Computed values

1. Cu2ZnZrSe4 (#121): PBE effective mass of electrons 0.62 m_0
2. 2H-germanium carbide, initially wurtzite: r²SCAN+SOC volume 11.9 A^3/atom
3. Cs2CoTi2O6 (#20): PBE+U enthalpy of formation -2.73 eV per atom
4. SnSi4C3Ge2 (#160), at a pressure of 4.5 GPa: PBE volume 15.1 A^3/atom
5. cementite (iron carbide) (#62): PBEsol enthalpy of formation -0.03 eV per atom [measured: formation enthalpy = 21 kJ/mol (cementite)]
6. brannerite-type zinc metavanadate (#12), uniaxial ε_[010] = -3.6%, ε_⊥ = 0: r2SCAN ⟨d_NN⟩ 1.735 Å, minimum first-shell distance around V 1.674 Å, largest V–ligand distance in the first coordination shell 1.807 Å
7. Pb2CdS3 (P-3m1): MACE-MPA-0 (machine-learned potential) polycrystalline shear modulus in the Voigt-Reuss-Hill approximation 20.00 GPa, isotropic Young's modulus in the Voigt–Reuss–Hill (VRH) scheme 53.65 GPa, elastic constant C11 76.68 GPa, elastic constant C12 45.95 GPa, elastic constant C13 44.49 GPa, elastic constant C33 83.90 GPa
8. IrNi5Cu2Al8 (Cmmm), +1% biaxial strain in the (001) plane: SevenNet-l3i5 (machine-learned potential) volume 12.7 A^3/atom